DFT results

ScRh (space group Pm-3m), on the lattice of YRh by SCAN (remark: doubtful) → mean carrier speed at the Fermi energy 4.625 10⁵ m/s
TlGaAs2 (space group P4/mmm) by PBE (remark: doubtful) → mean carrier speed at the Fermi energy 9.039 10⁵ m/s
MoC (molybdenum monocarbide) (space group P6_3/mmc) by PBE (remark: doubtful) → mean carrier speed at the Fermi energy 3.566 10⁵ m/s
NiCu (space group P-6m2) by PBE → mean carrier speed at the Fermi energy 3.270 10⁵ m/s, total energy with respect to the CuPt structure type 13.24 meV/atom
ZrSi3 (space group I4/mmm) by PBE (remark: doubtful) → mean carrier speed at the Fermi energy 5.483 10⁵ m/s
rock salt holmium monoarsenide, +3% biaxial strain in the (110) plane by PBE (remark: not the ground state) → mean carrier speed at the Fermi energy 0.309 10⁵ m/s, maximum local spin moment 3.718 μB
HfZrN2 (space group P-6m2), +1.6% biaxial strain in the (0001) plane, other dimensions held by PBE (remark: doubtful) → mean carrier speed at the Fermi energy 4.695 10⁵ m/s
AgCuAl (space group R3m), on the lattice of AgCuIn by LDA → mean carrier speed at the Fermi energy 9.943 10⁵ m/s